Calculated properties

Q: What does MS2 give for MgHgS2 (P-4m2) (uniaxial strain ∥ [001]: -3%, transverse dimensions constant)?
A: The mh* (harmonic average over directions) is 0.428 m_0, the strain energy is 4.990 meV per atom and the uniaxial tensile stress (negative in compression) is -2.041 GPa.

Q: What does optB88-vdW give for NaInO2 (R-3m) (remark: doubtful)?
A: The mh* (harmonic average over directions) is 1.603 m_0.